First-principles data

LDA predicts that Ru2MnPt3Ni2 in Cmmm has a density of states within about 0.2 eV of the Fermi level of 1.515 states/eV per atom, a spin polarisation near the Fermi level of -0.24 % and a largest spin moment on one atom of 2.401 μB.

PBEsol predicts that IrCo5 in Cmmm has a density of states within about 0.2 eV of the Fermi level of 1.438 states/eV per atom, a spin polarisation near the Fermi level of -29.20 % and a largest spin moment on one atom of 1.527 μB.

LDA predicts that TaC in P-6m2 (on the lattice of TaN) has a density of states within about 0.2 eV of the Fermi level of 0.711 states/eV per atom and a mean Fermi velocity of 4.204 10⁵ m/s.

PBEsol predicts that CuIn2 in #225 (-0.8% [001] uniaxial strain) has a density of states within about 0.2 eV of the Fermi level of 0.335 states/eV per atom, a mean Fermi velocity of 12.71 10⁵ m/s, an energy relative to the unstrained cell of 0.533 meV/atom and a uniaxial stress, positive in tension of -0.935 GPa.

PBE gives MoHfN2 in #187 (+2% equibiaxial strain in (0001), other strain components zero) a density of states within about 0.2 eV of the Fermi level of 0.671 states/eV per atom, an energy relative to the unstrained cell of 16.62 meV/atom and a mean in-plane stress, positive in tension of 11.94 GPa.

revTPSS gives ReSSe in #186 a density of states within about 0.2 eV of the Fermi level of 0.707 states/eV per atom.

LDA predicts that ZrBr in #166 (remark: doubtful) has a density of states within about 0.2 eV of the Fermi level of 0.205 states/eV per atom.

PBEsol gives Ge2Si3C3Sn2 in #160 (+2% biaxial strain parallel to (0001)) (remark: doubtful: the k-mesh, or the interpolation on it, may be too coarse) a density of states within about 0.2 eV of the Fermi level of 0.082 states/eV per atom.